First-principles data

Within r²SCAN molecular dynamics, the recoil ejection of HfCl from the surface of rearranged form of bare monoclinic HfO2(001), then modified (O replaced by 2 Cl: 2.8 per nm²) (kick along the outward normal to the group HfCl as a whole with ligands that it shared with its neighbours, which has 5 Hf-O, 1 Hf-Cl and 1 Cl-Hf bonds to the surface and whose Hf lies 3.62 Å below the highest atom, 1.06 nm² cell at 0 K, one trajectory after a recoil of 25.31 eV, the departing fragment being the kicked atoms with any ligands that hung on them, less any that have broken away) is found to have a magnetic moment within the departing fragment's atomic spheres (at 97.28 fs) of 0.00 μB, a magnetic moment within the departing fragment's atomic spheres (at 116.19 fs) of 0.00 μB, a magnetic moment within the departing fragment's atomic spheres (at 136.16 fs) of 0.00 μB, a magnetic moment within the departing fragment's atomic spheres (at 160.57 fs) of 0.00 μB, a magnetic moment within the departing fragment's atomic spheres (at 185.43 fs) of 0.00 μB and a magnetic moment within the departing fragment's atomic spheres (at 217.41 fs) of 0.01 μB.
Within r²SCAN on HSE06 geometries, a nearest-neighbor Zn_Ga–Al_Ga pair in monoclinic Ga₂O₃ (charge 0, spin 1/2, on the Ga site with 4 O at a mean 1.84 Å and the Ga site with 6 O at a mean 2.00 Å, about C1 symmetry, nucleus: Ga with 4 O at 1.83 to 1.87 Å, 3.26 Å from the atom with the most spin) is found to have a quadrupole coupling eQVzz/h of ⁶⁹Ga of 19.0 MHz and a net spin on the atom (in its Voronoi cell) of -0.002 electrons.
A Ga atom (bonded to 4 O; 3.17 Å from the defect) at interstitial H (charge -1; as a hydroxyl; nearest metals In at 2.7 Å, In at 2.9 Å, Ga at 3.1 Å, Ga at 3.2 Å and In at 3.2 Å) in a-InGaZnO (In:Ga:Zn = 1:2:1) was studied in r2SCAN meta-GGA (remark: not checked against measurements; a learned potential made the glass; metals trap two of the electrons, and in HSE06 such forms are almost never as stable as charge +1; includes a lasting rearrangement of the glass; without the cell's charged background, about 0.2 eV higher per unit of positive charge; with the core hole its sign may differ), where its initial-state Ga 1s binding-energy shift (relative to its element's mean in the defect-free film) equals 0.09 eV and its initial-state Ga 1s binding-energy shift (relative to the same atom without the defect) equals -0.21 eV.
1T-TiS₂ monolayer, free-standing, with one top-side S point vacancy and one Hf atom was studied in r²SCAN+rVV10 (remark: this method missed its lab check; the atom pulls one of the sheet's from its place), where its binding energy (at its deepest site, against the free atom, positive if bound) equals 6.54 eV, its energy relative to the free atom (at the transition state for passing through) equals -5.30 eV, its energy relative to bulk Hf (at its deepest site) equals 0.15 eV, its energy relative to bulk Hf (at the transition state for passing through) equals 1.39 eV, its energy relative to an adatom on the pristine sheet (at its deepest site) equals 0.16 eV and its energy relative to an adatom on the pristine sheet (at the transition state for passing through) equals 1.39 eV.